Simulation summary

Within PET-OMat corrected by r²SCAN+U, by classical dynamics, LiBaCuF6 (P312) (remark: from simulated cells that differ widely) is found to have an Arrhenius barrier E_act for F diffusion in the ideal crystal, by MD with a DFT-corrected force field of 1.34 eV, a log₁₀ of the MD-simulated 800 K F self-diffusivity D* (defect-free lattice, DFT-corrected machine-learning potential, may be an upper limit) of -7.41 cm²/s and a base-10 logarithm of the partial ionic conductivity of fluorine at 800 K with no defects introduced (value or upper bound) of -2.28 log₁₀ of S/cm.